Computed values

compound, symmetry, system, method, result, expt.
trigonal Na₂H, P-3m1, -, r2SCAN meta-GGA, a-axis lattice constant 3.434 angstrom; unit-cell edge length c 6.169 angstrom, -
trigonal Pt₂Al₃, P-3m1, -, GGA-PBEsol, a-axis lattice constant 4.203 angstrom; unit-cell edge length c 5.187 angstrom, "a = 4.208, c = 5.172 Å (Ni2Al3 type)"
PtSe, P42/mmc, "As substituting for Se, 1 in 16", r2SCAN meta-GGA, a-axis lattice constant 3.657 angstrom; unit-cell edge length c 6.464 angstrom; average nearest-neighbor distance at the 4-coordinate dopant site 2.408 angstrom; atomic volume change ΔΩ/Ω_0 -0.141 %, -
orthorhombic SrZrO₃, Pnma, -, GGA-PBE, a-axis lattice constant 5.878 angstrom; lattice parameter b 8.256 angstrom; unit-cell edge length c 5.822 angstrom, a = 4.088 Å (on the paper's own axes)
orthorhombic Zr₂BC₂, Fmmm, -, r2SCAN meta-GGA, a-axis lattice constant 4.729 angstrom; lattice parameter b 4.731 angstrom; unit-cell edge length c 10.78 angstrom; density ρ 5.985 g/cm³; average nearest-neighbor distance 1.816 angstrom; average distance from Zr to its 5 nearest neighbors 2.343 angstrom, -
monoclinic Ga₅AlN₆, Cm, "Si incorporated on the Ga sublattice (SiGa) (site 3 of 5), 1/15 substitution", GGA-PBE, a-axis lattice constant 11.82 angstrom; lattice parameter b 3.200 angstrom; unit-cell edge length c 7.610 angstrom; average nearest-neighbor distance at the 4-coordinate dopant site 1.794 angstrom; atomic volume change ΔΩ/Ω_0 -0.015 %, -
tetragonal Na₂Mn₂CS, P4mm, -, GGA-PBEsol, a-axis lattice constant 3.520 angstrom; unit-cell edge length c 8.617 angstrom, -
orthorhombic Pd₂Pt₄Ge₃, Amm2, -, DFT-LDA, a-axis lattice constant 3.472 angstrom; lattice parameter b 11.56 angstrom; unit-cell edge length c 6.588 angstrom; density ρ 15.21 g/cm³; average nearest-neighbor distance 2.480 angstrom; shortest interatomic distance 2.424 angstrom, -
zinc-blende AlAs, F-43m, "Si substituting for As, 1 in 16", r2SCAN meta-GGA, a-axis lattice constant 5.680 angstrom; average nearest-neighbor distance at the 4-coordinate dopant site 2.429 angstrom; atomic volume change ΔΩ/Ω_0 0.201 %, -
PtSeTe, P3m1, -, GGA-PBE, a-axis lattice constant 3.949 angstrom; unit-cell edge length c 5.184 angstrom; density ρ 9.529 g/cm³; average nearest-neighbor distance 2.627 angstrom; shortest interatomic distance 2.606 angstrom, -
brookite TiO2, Pbca, -, GGA-PBE, a-axis lattice constant 5.171 angstrom; lattice parameter b 9.258 angstrom; unit-cell edge length c 5.503 angstrom, "a = 9.19 Å (oP24, on the paper's own axes)"
tetragonal Nb₄CoSi, P4/mcc, -, GGA-PBEsol, a-axis lattice constant 6.131 angstrom; unit-cell edge length c 4.965 angstrom; density ρ 8.162 g/cm³; average nearest-neighbor distance 2.538 angstrom; shortest interatomic distance 2.483 angstrom, -
tetragonal VCo₃N, P4/mmm, -, GGA-PBEsol, a-axis lattice constant 3.646 angstrom; unit-cell edge length c 3.816 angstrom; density ρ 7.911 g/cm³; average nearest-neighbor distance 1.991 angstrom; average distance from Co to its 2 nearest neighbors 2.075 angstrom, -
trigonal YGa₂N₃, P3m1, -, r2SCAN meta-GGA, a-axis lattice constant 3.347 angstrom; unit-cell edge length c 8.361 angstrom, -
triclinic Ga₅AlSb₆, P1, "In incorporated on the Ga sublattice (InGa) (site 5 of 5), 1/10 substitution", GGA-PBE, a-axis lattice constant 4.423 angstrom; lattice parameter b 7.675 angstrom; unit-cell edge length c 11.69 angstrom; average nearest-neighbor distance at the 4-coordinate dopant site 2.819 angstrom; atomic volume change ΔΩ/Ω_0 1.679 %, -
MgMnZn₂Cl₈, -, free-standing 2D crystal, GGA-PBE, a-axis lattice constant 7.285 angstrom; lattice parameter b 12.63 angstrom; thickness t measured between outermost atomic centres 2.762 angstrom, -